Computed values

Calculations on VPd2Pt (P4/mmm, no. 123) with PBEsol+DMFT yield a max. long-lived d moment (PM state) of 1.457 μB, a maximum short-time (τ = 0) d-shell moment of 2.288 μB and a quasiparticle mass enhancement factor m*/mb of 2.261. Calculations on MnC4 (Pnnm, no. 58) (on the lattice of MnB4) with r²SCAN (remark: doubtful) yield a wavenumber of the lowest-lying optical phonon at the Brillouin zone centre (negative if imaginary) of -283.5 1/cm. Calculations on GeSi (P4/nmm, no. 129) (on the lattice of PdSi) with PBEsol yield an out-of-plane (c-axis) ρλ product of 4.493 10⁻¹⁶ Ω m². Calculations on In4GaP4Sb (R3m) with SevenNet-l3i5 (machine-learned potential) yield a C44 of 23.61 GPa, a Poisson's ratio from the Hill-averaged bulk and shear moduli of 0.284, a Vickers hardness (empirical model) of 4.199 GPa, a longitudinal sound velocity vl (polycrystalline) of 4.413 km/s, a transverse acoustic velocity vT in polycrystalline form of 2.422 km/s and a θD^el of 267.5 K. With HSE06, we obtain for Ca2VN3 (C2/c, no. 15) a mean bond length between the V site and its 5 nearest neighbours of 1.976 Å. With r²SCAN, we obtain for CaZn2Si2 (I4/mmm, no. 139) a volume per atom of 17.9 Å³/atom. Calculations on Mg2CdHg4S7 (R3m) with PBEsol yield a C33 of 89.86 GPa, a C44 of 14.33 GPa, a Poisson's ratio from the Hill-averaged bulk and shear moduli of 0.373, a longitudinal sound velocity vl (polycrystalline) of 3.755 km/s, a transverse acoustic velocity vT in polycrystalline form of 1.692 km/s and a θD^el of 195.7 K. With MACE-MPA-0 (machine-learned potential), we obtain for W2IrCo (I4/mmm, no. 139) a bulk modulus of 319 GPa. Calculations on Zr2Ni4ZnAl (P-3m1) with PET-OMat-S (machine-learned potential) (remark: without LO-TO splitting) yield a highest phonon wavenumber at q = 0 (without LO–TO splitting) of 345 1/cm. Calculations on LaPdGa (Imm2, no. 44) with r²SCAN yield a calculated energy gap of 0.00 eV. With PET-MAD-S 1.6 (machine-learned potential), we obtain for Na2HPS4 (P1, no. 1) a volume per atom of 23.0 Å³/atom. With PBEsol, we obtain for NbAl4 (R-3m, no. 166) a D(E) averaged from about 0.2 eV below to about 0.2 eV above EF of 0.550 states/eV per atom, an isotropically averaged Drude plasma energy of 6.809 eV, a bare in-plane plasma frequency ωp,ab of 7.353 eV, a bare c-axis plasma frequency ωp,c of 5.563 eV, a ρ × λ (directional average) of 7.898 10⁻¹⁶ Ω m² and a (ρλ)_ab of 7.148 10⁻¹⁶ Ω m².